Simulation summary

Q: What does harmonic transition-state theory on r²SCAN+rVV10//rev-vdW-DF2 give for the reaction COOH* → CO2* + H* on Mo(111) (remark: the same calculation in rev-vdW-DF2 missed its lab check on barriers)?
A: The lg(k_fwd/s⁻¹) at 200 °C is 9.1, the lg(k_fwd/s⁻¹) at 300 °C is 9.8, the lg(k_fwd/s⁻¹) at 400 °C is 10.2 and the log10(k_rev/s⁻¹) at 300 °C, per site at unit coverages is -1.1.

Task: estimate the transition-state theory with Eckart tunneling on PW6B95-D3(BJ)//ωB97X-D3(BJ) result for the reaction of MoO2Cl2 with Si2Cl6 to form MoO2(SiCl3)Cl and SiCl4 in the gas phase (remark: not checked against measurements).
Answer: common logarithm of the high-pressure limiting rate coefficient in cm³ molecule⁻¹ s⁻¹ at 100 °C -44.8, common logarithm of the high-pressure limiting rate coefficient in cm³ molecule⁻¹ s⁻¹ at 200 °C -38.6, common logarithm of the high-pressure limiting rate coefficient in cm³ molecule⁻¹ s⁻¹ at 300 °C -34.6 and common logarithm of the high-pressure limiting rate coefficient in cm³ molecule⁻¹ s⁻¹ at 400 °C -31.8

Task: estimate the r²SCAN+rVV10 result for the reaction PH3(g) + H* → PH2* + H2(g) (exchange with a surface group; the two bonds swap partners) at a surface Ge atom next to Si on hydrogen-terminated Si(001)-2×1 surface (2.36 nm² supercell).
Answer: P-Ge bond length of the newly formed bond in the product 2.34 Å

Q: What does scalar-relativistic CCSD(T) give for a free pair of neutral chromium and iridium atoms (lowest electronic state found, classical scattering, repulsive part of the potential, vs. center-of-mass energy) (remark: not checked against measurements)?
A: The momentum transfer cross-section σ_mt at a collision energy of 100 eV is 3.99 Å², the momentum transfer cross-section σ_mt at a collision energy of 300 eV is 2.65 Å², the momentum transfer cross-section σ_mt at a collision energy of 1000 eV is 1.55 Å² and the momentum transfer cross-section σ_mt at a collision energy of 3000 eV is 0.852 Å².

Q: What does r²SCAN+rVV10 give for a neutral Al atom on Ga's site in bare (001) face of GaAs with the β-type centered (4×4) reconstruction (1.28 nm² supercell) (remark: this method missed its lab check)?
A: The segregation energy from the ninth atomic layer to the third atomic layer (negative if favourable) is 0.02 eV, the segregation energy from the ninth atomic layer to the fifth atomic layer (negative if favourable) is -0.01 eV and the segregation energy from the ninth atomic layer to the seventh atomic layer (negative if favourable) is 0.00 eV.

Q: What does ωB97M-V//ωB97X-D3(BJ) give for the gas-phase dissociative ionization e⁻ + Zn(OH)(acac) → Zn(acac)⁺ + OH + 2 e⁻ (acac: acetylacetonato) (remark: not checked against measurements)?
A: The 0 K thermochemical limit for the reaction is 10.98 eV.

Task: estimate the optB88-vdW//rev-vdW-DF2 result for Cu(111) with adsorbed cyclo-CH2CH2CH2CH2CH2CH2CH2CH2 (remark: the same calculation in rev-vdW-DF2 missed its lab check).
Answer: surface binding energy of the adsorbate, E_b (negative if bound) -0.78 eV and E_f (vs. CH4(g), H2(g)) 4.68 eV

Task: estimate the r2SCAN result for an O vacancy near the interface of SiO2 on polar GaN surfaces (a-SiO2/GaN(0001) Ga-face, interface 1, 4.4 Å into the a-SiO2, site bonded to 2 Si) (remark: one site in one model; a metastable level in HSE06; a nearby site is lower; a lower state of another sort isn't counted; the same calculation in HSE06 missed its lab check).
Answer: trap energy E_T − E_V for the +1/0 transition, with respect to the GaN valence band 0.82 eV

Task: estimate the r²SCAN+rVV10 result for a Cl atom (bonded to Si, and to Ru of the surface; one of 2 alike) of intact adsorbed SiHCl3 on bare (110) face of RuAl (adsorbate coverage of 1.00 per nm²) (remark: at best metastable, as a reacted form is lower).
Answer: bond distance R(Cl–Si) 2.05 Å, interatomic distance of the Cl-Ru bond (adsorbate to substrate) 2.59 Å and height relative to the topmost heavy atom of the surface before adsorption 2.7 Å

Task: estimate the DD-r²SCAN result for a pair made of a P substitutional on C and a C monovacancy in 4H-silicon carbide (lowest-energy configuration for each charge state) (remark: not checked against measurements).
Answer: relaxation volume (charge state +2, electron reservoir at the VBM) 10.1 Å3, trace of the relaxation volume tensor for q = +2, E_F at the CBM 11.1 Å3, dE_f/dε_∥ ((001) biaxial strain, tension positive, charge state +2, E_F = E_VBM) -287 meV/%, rate of change of the formation energy with uniaxial-stress tensile strain along [100], q = +2, Fermi energy at the valence band edge, lowest value over orientations -179 meV/% and maximum strain derivative of the defect formation energy over orientations, uniaxial tension along [100], charge state +2, Fermi level at the VBM -16 meV/%

Q: What does r²SCAN molecular dynamics give for one impact of a neutral 14 eV Ar atom on (0001) graphite surface (angle to normal: 60°, impact parameters: 1.79 Å and 1.37 Å (two top-layer C atoms), slab temperature: 0 K) (remark: not checked against measurements; one trajectory, not a mean)?
A: The E_kin(reflected Ar) is 9.53 eV, the E_out/E_in for reflected Ar is 68.0 %, the polar exit angle θ_f of scattered Ar, measured from the normal is 66 ° and the Ar scattering angle on reflection (0 = undeflected) is 54 °.

Q: What does ωB97M-V//ωB97X-D3(BJ) give for gaseous SnMe(OH)2 (name: dihydroxo(methyl)tin)?
A: The energy change on structural relaxation of the cation after vertical ionization is -1.05 eV and the energy of the optimised anion relative to the vertically formed anion is -0.60 eV.